DFT results

[SevenNet-l3i5 (machine-learned potential)] tetragonal CrIr4 (space group I4/m): C44 = 201.5 GPa, Poisson's ratio (Voigt–Reuss–Hill average) = 0.326, longitudinal acoustic velocity (polycrystalline average) = 5.123 km s⁻¹, shear sound speed (polycrystalline) = 2.602 km s⁻¹, Θ_D (elastic) = 360.3 K
[r²SCAN] cubic ScNbCo4 (space group F-43m): volume per atom = 12.6 Å³/atom